First-principles data

* interstitial hydrogen near the SiO2/Si(110) heterointerface, d = 1.3 Å from interface 1 into a-SiO2, bonding: 2 Si (q = +1), 1 Si (q = -1): DFT-HSE06 (remark: one site in one model; its depth differs with its charge) integrated spin density in charge state +1 0.00 μ_B, length of the shortest bond formed by the H atom, with Si, charge state +1 1.616 Å, q_IAO(H), charge state +1 -0.15 e
* V_O + H near the interface of o-Hf0.5Zr0.5O2(100) on amorphous SiO2, in orthorhombic Hf0.5Zr0.5O2, 1.8 Å from interface 2: DFT-HSE06 (remark: one site in one model) integrated spin density in charge state 0 1 μ_B, length of the shortest bond formed by the H atom, with Zr, charge state 0 2.002 Å, q_IAO(H), charge state 0 -0.31 e, Hirshfeld spin on the main spin-bearing atom, Zr, q = 0 0.56 μ_B